We ran r²SCAN+rVV10 on monoclinic Pb$_{3}$Sb$_{2}$O$_{8}$ in C2/m and found that its shortest distance from Sb to its first shell of neighbours is 1.904 Å and its longest distance from Sb to its first shell of neighbours is 1.933 Å.
When monoclinic Ni$_{3}$Sb$_{4}$ in C2/m is calculated with r²SCAN, the shortest distance from Sb to its first shell of neighbours is 2.551 Å and the longest distance from Sb to its first shell of neighbours is 2.961 Å.
When Ga8P4As3Sb in P3m1 (+2% uniaxial strain along [11-20], other dimensions held) is calculated with r²SCAN (remark: doubtful: the k-mesh, or the interpolation on it, may be too coarse), the shortest distance from Sb to its first shell of neighbours is 2.549 Å and the longest distance from Sb to its first shell of neighbours is 2.656 Å.
We ran r²SCAN+rVV10 on GeBiSbTe₄ in Cm, no. 8 and found that its shortest distance from Sb to its first shell of neighbours is 2.963 Å and its longest distance from Sb to its first shell of neighbours is 3.226 Å.
We ran r²SCAN+D3(BJ) on monoclinic SbP$_{5}$ in Cm and found that its shortest distance from Sb to its first shell of neighbours is 2.528 Å and its longest distance from Sb to its first shell of neighbours is 2.933 Å.
We ran r²SCAN on monoclinic La$_{6}$SbBi$_{5}$ in C2/m and found that its shortest distance from Sb to its first shell of neighbours is 3.297 Å and its longest distance from Sb to its first shell of neighbours is 3.297 Å.
When monoclinic In$_{5}$GaAs$_{2}$Sb$_{4}$ in Pm is calculated with r²SCAN, the shortest distance from Sb to its first shell of neighbours is 2.956 Å and the longest distance from Sb to its first shell of neighbours is 3.130 Å.
When Ga6AlInAs7Sb in Cm is calculated with r²SCAN, the shortest distance from Sb to its first shell of neighbours is 2.592 Å and the longest distance from Sb to its first shell of neighbours is 2.738 Å.
When monoclinic ordered Ga$_{0.25}$Al$_{0.75}$P$_{0.5}$Sb$_{0.5}$ in Cm is calculated with HSE, the shortest distance from Sb to its first shell of neighbours is 2.578 Å and the longest distance from Sb to its first shell of neighbours is 2.661 Å.